| Crystal | System | Functional | Remark | Mean effective co-ordination number of zinc | Average Zn bond length [angstrom] | Average Bader charge of Zn [e] | Shortest Zn–V_O distance [angstrom] | Mean change in the vectors of bonds distant from the dopant sites [angstrom] |
|---|---|---|---|---|---|---|---|---|
| a free-standing (100) film of 6 cation layers cut from polar orthorhombic (Pca21) Hf0.5Zr0.5O2 | polar axis c, Hf and Zr in alternate planes, 1×2 cell, bare, doped with 1 Zn for Hf and 1 O vacancy per 51 Å² cell, dopants in the middle layers | r²SCAN+rVV10 | not checked against measurements; the doped film is only metastable | 3.7 | 1.947 | 1.32 | 2.38 | 0.13 |